| formula | symmetry | case | method | remark | net magnetization [μB per atom] |
|---|---|---|---|---|---|
| SrAg₂CuF₈ | I4̄ | - | MS1 | - | 0.08 |
| MnFe₈Pt₂Pd | Amm2 | sheared by +4.5% between the [001] and [010] axes | r²SCAN+rVV10 | not the ground state | 2.39 |
| TaRuCoAl | Pmmm | - | SOGGA | - | 0.17 |
| Sr₂NiTaO₆ | Fm3̄m | ferromagnetic order | optB88-vdW | - | 0.10 |
| HfMnAu₆ | C2/m | - | r²SCAN | - | 0.57 |
| Cs₂KMoF₆ | Fm3̄m | - | PBEsol | - | 0.30 |
| LaMnSiN | P4/nmm | uniaxially strained by -3.6% along [001] | PBEsol | - | 0.30 |
| Fe₆Co₂Pt₃Ni | Amm2 | +2.25% isotropic strain within the (100) plane | WC | - | 1.80 |
| MnLi₂SiTe₄ | I4̄2m | at the lattice parameters of MgLi₂SiTe₄ | r²SCANh | - | 0.62 |
| Ca₂V₃O₈ | C2/m | +0.75% isotropic strain within the (001) plane | r²SCAN | - | 0.23 |
| Ni₅Cu₂Au₂ | Immm | +2% isotropic strain within the (001) plane | r²SCAN | - | 0.32 |
| UBi₂ (uranium dibismuthide) | Pnma | - | v2-sregTM | - | 0.77 |